PET-OMat-S (machine-learned potential) run on Al3InGa2TeSe5, sheet finished: ΔE_mix vs. isostructural 2D In4Ga2TeSe5 and 2D Al4Ga2TeSe5 = -3.501 meV/atom